{"compound": "Bi₆Te₅SSe₃", "system": "nanosheet", "method": "PBE", "remark": "doubtful: the cell and its end members may not have kept one structure", "ΔE_mix vs. isostructural 2D Bi₂Te₂Se and 2D Bi₂S₂Se [meV atom⁻¹]": 11.53}